DFT results

Formula & Method & Interface energy [J/m²] \\
\hline
ZrSi2 on InAlP2(001) & DFT-r2SCAN & -0.451 \\
Si (111)–Y$_5$Si$_3$ interface & DFT-r2SCAN & 0.470 \\
NiGe on BAs(001) & DFT-r2SCAN & 1.04 \\
AlP (001)–Sr interface & DFT-r2SCAN & -1.12 \\
ErSi on Ga2AsP(001) & DFT-r2SCAN & -0.844 \\
InAlP$_2$ (110)–TiN interface & DFT-r2SCAN & 1.70 \\
GaSb (110)–ZrN interface & DFT-r2SCAN & 1.12 \\
CdZnTe$_2$ (001)–Sm interface & DFT-r2SCAN & -2.54 \\